At the vdW-DF level, thiourea (CH4N2S) (#62) (4 GPa) shows a theoretical min. direct gap of 3.140 eV. At the HSE06 level, CaSrBa2Li4P4 (#12) (+1.5% uniaxial deformation along [100], cell otherwise fixed) shows a mean nearest-neighbor separation of 2.757 Å, a shortest Li–neighbor distance in the first coordination shell of 2.518 Å and a largest Li–ligand distance in the first coordination shell of 2.606 Å. According to HSE12, PtTaSi (#62) ((001) plane strained biaxially by +0.75%) has a volume per atom of 15.1 Å3/atom. At the PBE+U level, NiK2CsF6 (#2) shows an enthalpy of formation of -2.62 eV atom⁻¹. At the PBEsol level, Pd5YSe (#123) (-1.5% [001] uniaxial strain) shows a volume per atom of 16.7 Å3/atom. According to HSE06, RhIr3LaCa (#166) has a theoretical energy gap of 0.00 eV. At the HSE06 level, LaCaSe2 (#123) shows an enthalpy of formation of -2.16 eV atom⁻¹. At the r2SCAN level, Pt3Ta (#139) shows an elastic constant C33 of 386.3 GPa, an elastic constant C44 of 134.4 GPa, an isotropic Poisson ratio (VRH) of 0.321, a polycrystalline P-wave velocity of 4.621 km/s, a S-wave velocity of the polycrystalline material of 2.373 km/s and a θD from elastic constants of 316.5 K. According to LDA, TaTiS2Se2 (#12) (remark: doubtful: it includes the strain energy of another functional's geometry) has an enthalpy of formation of -1.21 eV atom⁻¹. According to PBEsol+DMFT, Fe4TiMg (#216) (+1% [111] uniaxial strain) has a largest persistent d-electron local moment in the paramagnet of 0.911 μ_B, a largest instantaneous d-shell magnetic moment of 1.966 μ_B and an effective mass enhancement of 2.252. At the PBEsol+SOC level, CrAg2 (I4/mmm) shows an average DOS within approximately ±0.4 eV of the Fermi level of 0.509 states/eV per atom, a maximum site-projected spin moment of 3.532 μ_B and a magnitude of the largest atomic orbital magnetic moment of 0.029 μ_B. According to r²SCAN+rVV10, MnTaSe5 (#11) (alternating spin-up and spin-down (010) planes) has a D_calc of 6.801 g/cm^3 and a mean nearest-neighbor separation of 2.504 Å. According to HSE06, InAl2Fe3Co6 (#71) (-1.5% [100] uniaxial strain) has a theoretical energy gap of 0.00 eV. According to HSE06, L21 InAg2Gd (+2.25% [110]/[001] shear strain) has a net spin moment of 1.79 μB per atom. At the r2SCAN level, Co3Ir3WTa (#38) (20 GPa) shows a volume per atom of 12.6 Å3/atom. At the PET-MAD-S 1.6 (machine-learned potential) level, TaTi3Bi2P2 (P3m1) shows a softest optical mode frequency at q = 0 (negative if unstable) of 73.28 cm-1.